{"formula": "In₂TaNb₃Ge₄Sb₂", "sg": "I4mm", "xc": "PBEsol", "ΔEf [eV per atom]": -0.2}